Simulation summary

LiNbO3-type GeO3Zn (R3c, rhombohedral), germanium on the zinc site
functional: r²SCAN with HSE06 band edges
remark: further charges may be stable
number of unpaired electrons in the +2 charge state: 0.00
number of unpaired electrons in the +1 charge state: 1

HgxMn1−xSe (x = 0.5) (F-43m, cubic), randomly mixed alloy
functional: r²SCAN+rVV10
mixing enthalpy: 9.8 meV/atom
regular-solution interaction parameter: 0.079 eV per shared site
net magnetic spin moment μ_spin: 0.00 μ_B/atom
ρ_calc: 6.43 g/cc
deviation from Vegard's law, (V − V_Vegard)/V_Vegard: 0.0 %

diamond cubic Si (Fd-3m, cubic), pair made of sulfur at a substitutional site and tellurium at a substitutional site
functional: DFT-HSE06
M_tot (q = +2): 0 Bohr magnetons
M_tot (q = +1): 1 Bohr magnetons
M_tot (q = 0): 0 Bohr magnetons

alpha-quartz SiO2 (P3221), P on Si's site next to P on Si's site
functional: DFT-HSE06
M_tot (q = +2): 0 Bohr magnetons

2H-MoS2 (P63/mmc), O on S's site next to Re on Mo's site
functional: DFT-r2SCAN
trap level Et − Ev (+/0): 0.74 eV

LuTe2Tl (R-3m, rhombohedral), tellurium vacancy
functional: r²SCAN+rVV10 with HSE06 band edges
remark: further charges may be stable
trap level Et − Ev (2+/+): 0.01 eV
trap depth Ec − Et (2+/+): 0.95 eV
trap level Et − Ev (+/0): 0.27 eV
trap depth Ec − Et (+/0): 0.69 eV

RuxFe1−xAl6 (x = 0.75) (Cmcm, orthorhombic), randomly mixed alloy
functional: DFT-r2SCAN
mixing enthalpy: 1.4 meV/atom
regular-solution interaction parameter: 0.051 eV per shared site
ρ_calc: 3.90 g/cc
deviation from Vegard's law, (V − V_Vegard)/V_Vegard: 0.1 %

Ca3MgO4 (Cmmm, orthorhombic), calcium vacancy, on the 2a site, fractional coordinates 0, 0, 0
functional: r²SCAN with HSE06 band edges
remark: further charges may be stable
ZPL energy for electron capture by the -1 charge state: 4.45 eV
E_rel (e⁻ capture at q = -1): 1.26 eV
mean phonon energy ħω for electron capture at q = -1: 52 meV
Huang–Rhys factor (lower bound) for electron capture in the -1 charge state: 24.2
classical barrier height Eb for radiationless electron capture at defect charge -1: 2.01 eV
luminescence band maximum for radiative capture of an electron by the defect with charge -1: 3.19 eV

SrHg2O2Cl2 (P21/c), Li on Hg's site, site 4e at 0.4 0.67 0.37, in equilibrium with the phases into which the crystal would decompose
functional: r²SCAN with HSE06 band edges
E_form at the VBM (q = +2): 0.37 eV
E_form at the VBM (q = 0): 1.31 eV
E_form at the VBM (q = -1): 2.61 eV

AuBiOTe(102) surface (P4/nmm, tetragonal), AuO termination above Te, from the bulk band edges
functional: DFT-r2SCAN
EA: 4.33 eV

Bi3SbTe6 (R-3m), (0001) surface, ending in 4 Te over Bi3Sb, from the bulk band edges
functional: r²SCAN+rVV10
IP: 5.03 eV

Cu2In2S3Se (C2, monoclinic), magnesium replacing indium, under the most favorable growth conditions for the defect
functional: r²SCAN with HSE06 band edges
E_form at the VBM (q = 0): 0.87 eV
E_form at the VBM (q = -1): 0.92 eV